First-principles data

formula	space group	method	shear modulus G [GPa]	elastic modulus (E) [GPa]	Poisson's coefficient ν	mass per unit volume [g/cc]	modulus of hydrostatic compression [GPa]	universal elastic anisotropy index
DyNiGa2	#63	r2SCAN	55.4	141	0.27	8.83	99.3	0.82